DFT results

r2SCAN+rVV10 gives polar orthorhombic (Pca21) Hf$_{0.25}$Zr$_{0.75}$O$_2$ with La on 6.25% of the cation sites and compensating vacancies on 1.56% of the O sites (stress-free boundary conditions, one quasirandom Zr$_{23}$Hf$_7$La$_2$O$_{63}$ simulation cell, whole-cell polarization switching that swaps polar and spacer layers) a volume per cation site (at the transition state) of 34.44 Å³ and a calculated band gap (at the transition state) of 4.09 eV.
r2SCAN+rVV10 gives zinc blende GaN with Sr on 12.5% of the cation sites and Hf on 12.5% of the cation sites (stress-free, one quasi-random Ga36Sr6Hf6N48 cell) a volume per cation site of 25.46 Å³.
r2SCAN+rVV10 predicts that Li and P co-doped wurtzite AlN (8.33% and 8.33% of cation sites, respectively) (zero stress, single Al$_{40}$Li$_4$P$_4$N$_{48}$ SQS, lowest-energy unconstrained switching path found, 48 f.u. reversed) has a volume per cation site (at the transition state) of 20.95 Å³, a c/a ratio (at the transition state) of 1.620 and a calculated band gap (at the transition state) of 1.92 eV.
r2SCAN+rVV10 gives Pca2₁ Hf$_{0.5}$Zr$_{0.5}$O$_2$ with Zn on 6.25% and W on 6.25% of the cation sites (stress-free boundary conditions, one quasirandom Hf$_{14}$Zr$_{14}$Zn$_2$W$_2$O$_{64}$ simulation cell, whole-cell polarization switching that swaps polar and spacer layers) (remark: another path to the same state is lower) a volume per cation site (at the transition state) of 35.24 Å³ and a calculated band gap (at the transition state) of 3.04 eV.
r2SCAN+rVV10 gives wurtzite ZnO containing 8.33 at.% calcium relative to total cations ((0001) film, equibiaxial strain -2%, one SQS realization (Zn$_{44}$Ca$_4$O$_{48}$), lowest unconstrained path found for polarization switching in 48 f.u.) a volume per cation site (at the transition state) of 24.29 Å³, a c/a ratio (at the transition state) of 1.703 and a calculated band gap (at the transition state) of 1.38 eV.
r2SCAN+rVV10 gives Al,H-codoped polar orthorhombic Hf$_{0.5}$Zr$_{0.5}$O$_2$ (Pca2₁) with Al on 3.12% of cation sites and H on 1.56% of anion sites (no applied stress, one quasirandom Zr$_{16}$Hf$_{15}$AlO$_{63}$H supercell, single-domain homogeneous reversal, Pbcm-mediated, O crossing from one side of the cation planes to the other) a volume per cation site (at the transition state) of 32.39 Å³ and a calculated band gap (at the transition state) of 4.51 eV.
r2SCAN+rVV10 predicts that Pca2₁ ZrO$_2$ with Y on 6.25% and V on 6.25% of the cation sites (stress-free boundary conditions, one quasirandom Zr$_{28}$Y$_2$V$_2$O$_{64}$ simulation cell, whole-cell polarization switching that swaps polar and spacer layers) has a volume per cation site (at the transition state) of 34.28 Å³ and a calculated band gap (at the transition state) of 2.35 eV.
r2SCAN+rVV10 predicts that polar orthorhombic (Pca21) Hf0.5Zr0.5O2 with Al on 12.5% of the cation sites and Mo on 6.25% of the cation sites (stress-free, one quasi-random Hf13Zr13Al4Mo2O64 cell, uniform polarization reversal with the polar and spacer layers swapping roles) (remark: another path to the same state is lower) has a volume per cation site (at the transition state) of 34.23 Å³ and a calculated band gap (at the transition state) of 2.31 eV.
r2SCAN+rVV10 gives wurtzite GaN containing 33.3 at.% lutetium relative to total cations ((0001)-oriented film at +3% epitaxial strain, biaxial, one Ga$_{32}$Lu$_{16}$N$_{48}$ special quasirandom structure, uniform switching through the hexagonal layered (h-BN-type) phase) a volume per cation site (at the transition state) of 24.70 Å³, a c/a ratio (at the transition state) of 1.379 and a calculated band gap (at the transition state) of 1.58 eV.
r2SCAN+rVV10 gives antipolar orthorhombic (Pbca) HfO$_2$ with Ca on 3.12% of cation sites, compensating vacancies on 1.56% and uncompensated vacancies on 3.12% of O sites (stress-free, Hf$_{31}$CaO$_{61}$ SQS supercell, one configuration) a volume per cation site of 32.88 Å³.
r2SCAN+rVV10 predicts that Pca2₁ Hf$_{0.5}$Zr$_{0.5}$O$_2$ with Sc on 3.12% and P on 3.12% of the cation sites (cell relaxed to zero stress, single Hf$_{15}$Zr$_{15}$ScPO$_{64}$ SQS, all units switched together via the tetragonal structure) (remark: the tetragonal structure is distorted) has a volume per cation site (at the transition state) of 33.65 Å³ and a calculated band gap (at the transition state) of 4.28 eV.
r2SCAN+rVV10 gives Y/P co-doped tetragonal Hf$_{0.5}$Zr$_{0.5}$O$_2$ (P42/nmc) with 3.12% Y and 3.12% P on the cation sites (stress-free, Hf$_{15}$Zr$_{15}$YPO$_{64}$ SQS supercell, one configuration) a volume per cation site of 33.36 Å³.
r2SCAN+rVV10 predicts that orthorhombic antipolar ZrO$_2$ (space group No. 61, Pbca) containing gallium on 12.5% of its cation sites and charge-balancing oxygen vacancies on 3.12% of its O sites (epitaxial constraint: polar phase (001), biaxial strain +2%, orientation of lowest energy for this phase, 1 SQS, Zr$_{28}$Ga$_4$O$_{62}$) has a volume per cation site of 33.93 Å³ and a mean in-plane stress (positive if tensile) of 8.0 GPa.
r2SCAN+rVV10 predicts that (Mg, Zr) co-doped layered hexagonal AlN with 8.33% Mg and 8.33% Zr on the cation sites, layers held flat (+1% biaxial strain relative to the wurtzite phase's (0001) plane, one Al$_{40}$Mg$_4$Zr$_4$N$_{48}$ SQS cell) has a volume per cation site of 19.74 Å³, a c/a ratio of 1.384 and a mean in-plane stress (positive if tensile) of -22.1 GPa.
r2SCAN+rVV10 gives polar Pca2₁ orthorhombic ZrO$_2$ ((101) thin film, +1% biaxial misfit strain, collective polarization reversal with the roles of the polar and spacer layers interchanged) (remark: another path to the same state is lower) a volume per cation site (at the transition state) of 36.06 Å³ and a calculated band gap (at the transition state) of 4.93 eV.
r2SCAN+rVV10 gives nonpolar layered hexagonal Al$_{0.75}$Sc$_{0.25}$N with its layers held flat and silicon substituting for 8.33% of the cations and carbon for 8.33% of the anions (stress-free, Al$_{32}$Sc$_{12}$Si$_4$C$_4$N$_{44}$ SQS supercell, one configuration) a volume per cation site of 21.25 Å³ and a c/a ratio of 1.272.
r2SCAN+rVV10 gives wurtzite AlN doped with Zr (6.25% of cation sites), charge-compensated by cation vacancies (2.08% of cation sites) ((0001)-oriented film at +3% epitaxial strain, biaxial, one Al$_{44}$Zr$_3$N$_{48}$ special quasirandom structure, uniform switching through the hexagonal layered (h-BN-type) phase) a volume per cation site (at the transition state) of 19.52 Å³, a c/a ratio (at the transition state) of 1.321 and a calculated band gap (at the transition state) of 2.99 eV.
r2SCAN+rVV10 predicts that Sc,Cl-codoped polar orthorhombic ZrO$_2$ (Pca2₁) with Sc on 3.12% of cation sites and Cl on 1.56% of anion sites (cell relaxed to zero stress, single Zr$_{31}$ScO$_{63}$Cl SQS, all units switched together via the tetragonal structure) has a volume per cation site (at the transition state) of 34.31 Å³ and a calculated band gap (at the transition state) of 4.44 eV.
r2SCAN+rVV10 predicts that tin-doped ZrO$_2$ in the polar Pca2_1 phase, Sn on 6.25% of cation sites ((001) growth plane, -2% biaxial strain, disorder represented by a single quasi-random Zr$_{30}$Sn$_2$O$_{64}$ supercell) has a volume per cation site of 32.98 Å³, a mean polar displacement of the anions from their fluorite sites of 0.301 Å and a mean in-plane stress (positive if tensile) of -9.6 GPa.
r2SCAN+rVV10 gives polar orthorhombic (Pca21) Hf0.5Zr0.5O2 with N on 3.12% of the anion sites and compensating vacancies on 1.56% of the O sites ((111) film at 0% biaxial strain, one quasi-random Hf16Zr16O61N2 cell, uniform polarization reversal with oxygen crossing the cation planes, through Pbcm) a volume per cation site (at the transition state) of 33.15 Å³ and a calculated band gap (at the transition state) of 3.12 eV.
r2SCAN+rVV10 gives layered hexagonal (held flat) AlN with Zn on 8.33% of the cation sites and Hf on 8.33% of the cation sites (clamped to the wurtzite phase's (0001) plane at +1% biaxial strain, one quasi-random Al40Zn4Hf4N48 cell) a volume per cation site of 19.73 Å³, a c/a ratio of 1.399 and a mean in-plane stress (positive if tensile) of -22.1 GPa.
r2SCAN+rVV10 predicts that nonpolar layered hexagonal Al$_{0.75}$Sc$_{0.25}$N with its layers held flat and titanium substituting for 8.33% of the cations and carbon for 8.33% of the anions (stress-free, Al$_{32}$Sc$_{12}$Ti$_4$C$_4$N$_{44}$ SQS supercell, one configuration) has a volume per cation site of 21.68 Å³ and a c/a ratio of 1.254.
r2SCAN+rVV10 predicts that (Zn, Zr) co-doped layered hexagonal AlN with 16.7% Zn and 16.7% Zr on the cation sites, layers held flat (0% biaxial strain relative to the wurtzite phase's (0001) plane, one Al$_{32}$Zn$_8$Zr$_8$N$_{48}$ SQS cell) has a volume per cation site of 20.85 Å³, a c/a ratio of 1.442 and a mean in-plane stress (positive if tensile) of -23.6 GPa.
r2SCAN+rVV10 gives silicon-doped Hf$_{0.25}$Zr$_{0.75}$O$_2$ in the polar Pca2_1 phase, Si on 3.12% of cation sites (cell relaxed to zero stress, single Zr$_{24}$Hf$_7$SiO$_{64}$ SQS, all units switched together via the tetragonal structure) a volume per cation site (at the transition state) of 33.80 Å³ and a calculated band gap (at the transition state) of 4.55 eV.
r2SCAN+rVV10 predicts that wurtzite AlN with Ca on 16.7% of the cation sites and Sn on 16.7% of the cation sites (stress-free, one quasi-random Al32Ca8Sn8N48 cell, lowest unconstrained path found for polarization reversal in 48 formula units) has a volume per cation site (at the transition state) of 24.46 Å³, a c/a ratio (at the transition state) of 1.596 and a calculated band gap (at the transition state) of 1.42 eV.
r2SCAN+rVV10 predicts that wurtzite GaN with Zn on 16.7% of the cation sites and Hf on 16.7% of the cation sites ((0001) film at 0% biaxial strain, one quasi-random Ga32Zn8Hf8N48 cell, lowest unconstrained path found for polarization reversal in 48 formula units) has a volume per cation site (at the transition state) of 24.34 Å³, a c/a ratio (at the transition state) of 1.624 and a calculated band gap (at the transition state) of 1.70 eV.
r2SCAN+rVV10 gives polar Pca2₁ orthorhombic Hf$_{0.5}$Zr$_{0.5}$O$_2$ ((011) thin film, in-plane biaxial strain +2%, one Hf$_{16}$Zr$_{16}$O$_{64}$ quasirandom supercell, homogeneous ferroelectric switching along the polar/spacer layer-exchange path) a volume per cation site (at the transition state) of 34.41 Å³ and a calculated band gap (at the transition state) of 4.88 eV.
r2SCAN+rVV10 predicts that polar orthorhombic (Pca21) ZrO$_2$ with Be on 3.12% of the cation sites and compensating vacancies on 1.56% of the O sites (biaxially strained (+2%) (111) film, single Zr$_{31}$BeO$_{63}$ SQS, coherent polarization reversal, O-crossing path through Pbcm (cation planes traversed)) has a volume per cation site (at the transition state) of 34.03 Å³ and a calculated band gap (at the transition state) of 3.55 eV.
r2SCAN+rVV10 predicts that polar orthorhombic (Pca21) Hf$_{0.5}$Zr$_{0.5}$O$_2$ with Ca on 6.25% of the cation sites and compensating vacancies on 3.12% of the O sites (biaxially strained (0%) (111) film, single Hf$_{15}$Zr$_{15}$Ca$_2$O$_{62}$ SQS, coherent polarization reversal, O-crossing path through Pbcm (cation planes traversed)) has a volume per cation site (at the transition state) of 33.40 Å³ and a calculated band gap (at the transition state) of 3.76 eV.
r2SCAN+rVV10 predicts that Pca2₁ Hf$_{0.5}$Zr$_{0.5}$O$_2$ with La on 6.25% and P on 6.25% of the cation sites (zero stress, single Hf$_{14}$Zr$_{14}$La$_2$P$_2$O$_{64}$ SQS, lowest-energy unconstrained switching path found, 32 f.u. reversed) (remark: the polar phase is strongly distorted; a more distorted form of the stress-free polar phase is lower) has a volume per cation site (at the transition state) of 34.37 Å³ and a calculated band gap (at the transition state) of 4.16 eV.
r2SCAN+rVV10 gives Be and Ti co-doped wurtzite AlN (25% and 25% of cation sites, respectively) (fully relaxed, one Al$_{24}$Be$_{12}$Ti$_{12}$N$_{48}$ SQS, uniform switching through the layered hexagonal (P6_3/mmc) structure) a volume per cation site (at the transition state) of 19.30 Å³, a c/a ratio (at the transition state) of 1.306 and a calculated band gap (at the transition state) of 0.51 eV.
r2SCAN+rVV10 predicts that polar orthorhombic (Pca21) ZrO2 with Zn on 3.12% of the cation sites and compensating vacancies on 1.56% of the O sites ((001) film at -2% biaxial strain, one quasi-random Zr31ZnO63 cell, uniform polarization reversal with the polar and spacer layers swapping roles) has a volume per cation site (at the transition state) of 33.01 Å³ and a calculated band gap (at the transition state) of 4.06 eV.